Hf4C in Pm-3m by DFT-LDA => enthalpy of formation -0.3 eV/atom
CV2 in P-3m1, #164, sheared by +5.4% between the [0001] and [1-100] axes by r2SCAN meta-GGA => electronic density of states near the Fermi level (within about 0.2 eV) 0.495 states/eV per atom, average v_F 2.758 10⁵ m/s, E(ε) − E(0) 3.932 meV/atom, shear stress σ_s 0.885 GPa